Simulation summary

With r²SCAN with HSE06 band edges, we obtain for silicon replacing lead in TiZrPb2O6 in R3m, No. 160 (substitutional site 3a, coordination number 9 with O ligands, mean bond length at the site 2.77 Å) a zero-phonon line for hole capture in charge state 0 of 2.35 eV, an E_rel (h⁺ capture at q = 0) of 1.08 eV, an average phonon energy ⟨ħω⟩ for hole trapping at a defect of charge 0 of 67 meV, a lower-bound Huang-Rhys factor for capture of a hole by the defect with charge 0 of 16.2, a crossing-point barrier for nonradiative multiphonon hole capture by the center in charge state 0 of 0.37 eV and a full width at half maximum of the emission band at room temperature for hole capture at charge 0 of 0.68 eV. With HSE06, we obtain for an interstitial tantalum atom in ZnSe (remark: a lower state may be missing; this method missed its lab check on levels) a ZPL position for electron capture by a center of charge +3 of 2.02 eV, an E_rel (e⁻ capture at q = +3) of 0.22 eV, an average phonon energy ⟨ħω⟩ for electron trapping at a defect of charge +3 of 24 meV, a lower-bound Huang-Rhys factor for capture of an electron by the defect with charge +3 of 9.3, a classical activation energy for non-radiative electron capture by a centre of charge +3 of 3.65 eV and a luminescence band maximum for radiative capture of an electron by the defect with charge +3 of 1.80 eV. Calculations on iridium replacing silicon in β-Si3N4 with r²SCAN with HSE06 band edges yield a zero-phonon line for hole capture in charge state -1 of 2.92 eV, an E_rel (h⁺ capture at q = -1) of 0.70 eV, an average phonon energy ⟨ħω⟩ for hole trapping at a defect of charge -1 of 97 meV, a lower-bound Huang-Rhys factor for capture of a hole by the defect with charge -1 of 7.2, a crossing-point barrier for nonradiative multiphonon hole capture by the center in charge state -1 of 1.77 eV and a full width at half maximum of the emission band at room temperature for hole capture at charge -1 of 0.63 eV. Calculations on tin replacing boron in cubic BN with DD-RSH-CAM (remark: this method missed its lab check on levels) yield a zero-phonon line for hole capture in charge state 0 of 6.35 eV, an E_rel (h⁺ capture at q = 0) of 0.64 eV, an average phonon energy ⟨ħω⟩ for hole trapping at a defect of charge 0 of 117 meV, a lower-bound Huang-Rhys factor for capture of a hole by the defect with charge 0 of 5.5, a crossing-point barrier for nonradiative multiphonon hole capture by the center in charge state 0 of 12.65 eV and a PL peak position for radiative hole capture by the 0 charge state of 5.70 eV. With r²SCAN with HSE06 band edges, we obtain for an interstitial ruthenium atom in HfSiO4 in I4_1/amd, No. 141 (remark: a lower state may be missing; a charge may not be stable) a zero-phonon line for hole capture in charge state +1 of 3.91 eV, an E_rel (h⁺ capture at q = +1) of 1.80 eV, an average phonon energy ⟨ħω⟩ for hole trapping at a defect of charge +1 of 56 meV, a lower-bound Huang-Rhys factor for capture of a hole by the defect with charge +1 of 31.9, a crossing-point barrier for nonradiative multiphonon hole capture by the center in charge state +1 of 0.62 eV and a full width at half maximum of the emission band at room temperature for hole capture at charge +1 of 0.84 eV. Calculations on Ni on Al's site in alpha-AlF3 in R-3c with r²SCAN with HSE06 band edges (remark: this method missed its lab check on levels) yield a ZPL position for electron capture by a center of charge 0 of 6.65 eV, an E_rel (e⁻ capture at q = 0) of 1.25 eV, an average phonon energy ⟨ħω⟩ for electron trapping at a defect of charge 0 of 86 meV, a lower-bound Huang-Rhys factor for capture of an electron by the defect with charge 0 of 14.5, a classical activation energy for non-radiative electron capture by a centre of charge 0 of 5.85 eV and a FWHM at room temperature of the luminescence from electron capture by a centre of charge 0 of 0.80 eV. Calculations on aluminum replacing arsenic in α-As2Se3 (4e position, CN = 3 (Se), average neighbour distance 2.42 Å) with r²SCAN+rVV10 with HSE06 band edges (remark: a lower state may be missing) yield a zero-phonon line for hole capture in charge state -2 of 1.52 eV, an E_rel (h⁺ capture at q = -2) of 0.92 eV, an average phonon energy ⟨ħω⟩ for hole trapping at a defect of charge -2 of 7 meV, a lower-bound Huang-Rhys factor for capture of a hole by the defect with charge -2 of 132.8, a crossing-point barrier for nonradiative multiphonon hole capture by the center in charge state -2 of 0.10 eV and a full width at half maximum of the emission band at room temperature for hole capture at charge -2 of 0.51 eV. With DD-RSH-CAM, we obtain for an interstitial aluminum atom in ZnTe (remark: a lower state may be missing; the guest may have taken a host atom's site; this method missed its lab check on levels) a ZPL position for electron capture by a center of charge +2 of 1.86 eV, an E_rel (e⁻ capture at q = +2) of 0.35 eV, an average phonon energy ⟨ħω⟩ for electron trapping at a defect of charge +2 of 21 meV, a lower-bound Huang-Rhys factor for capture of an electron by the defect with charge +2 of 16.4, a classical activation energy for non-radiative electron capture by a centre of charge +2 of 1.63 eV and a luminescence band maximum for radiative capture of an electron by the defect with charge +2 of 1.51 eV. Calculations on magnesium replacing yttrium in Al3YN4 in Cm, No. 8 (ordered phase of the alloy) with HSE06 (remark: a charge may not be stable; not checked against measurements) yield a ZPL position for electron capture by a center of charge 0 of 2.77 eV, an E_rel (e⁻ capture at q = 0) of 0.84 eV, an average phonon energy ⟨ħω⟩ for electron trapping at a defect of charge 0 of 67 meV, a lower-bound Huang-Rhys factor for capture of an electron by the defect with charge 0 of 12.6, a classical activation energy for non-radiative electron capture by a centre of charge 0 of 1.12 eV and a luminescence band maximum for radiative capture of an electron by the defect with charge 0 of 1.93 eV. Calculations on an interstitial nitrogen atom in 4H-SiC in P6_3mc, No. 186 with DD-RSH-CAM (remark: a lower state may be missing; this method missed its lab check on levels) yield a zero-phonon line for hole capture in charge state -1 of 2.22 eV, an E_rel (h⁺ capture at q = -1) of 1.35 eV, an average phonon energy ⟨ħω⟩ for hole trapping at a defect of charge -1 of 63 meV, a crossing-point barrier for nonradiative multiphonon hole capture by the center in charge state -1 of 0.14 eV, a PL peak position for radiative hole capture by the -1 charge state of 0.87 eV and a full width at half maximum of the emission band at room temperature for hole capture at charge -1 of 0.75 eV. Calculations on tantalum replacing hafnium in ZrHfO4 in P-1, No. 2 (ordered phase of the alloy) with DD-RSH-CAM (remark: this method missed its lab check on levels) yield a zero-phonon line for hole capture in charge state 0 of 5.21 eV, an E_rel (h⁺ capture at q = 0) of 0.94 eV, an average phonon energy ⟨ħω⟩ for hole trapping at a defect of charge 0 of 82 meV, a lower-bound Huang-Rhys factor for capture of a hole by the defect with charge 0 of 11.5, a crossing-point barrier for nonradiative multiphonon hole capture by the center in charge state 0 of 4.81 eV and a PL peak position for radiative hole capture by the 0 charge state of 4.26 eV. Calculations on fluorine replacing phosphorus in zinc-blende BP with HSE06 yield a ZPL position for electron capture by a center of charge +1 of 1.16 eV, an E_rel (e⁻ capture at q = +1) of 0.10 eV, an average phonon energy ⟨ħω⟩ for electron trapping at a defect of charge +1 of 73 meV, a lower-bound Huang-Rhys factor for capture of an electron by the defect with charge +1 of 1.4, a classical activation energy for non-radiative electron capture by a centre of charge +1 of 2.75 eV and a luminescence band maximum for radiative capture of an electron by the defect with charge +1 of 1.06 eV.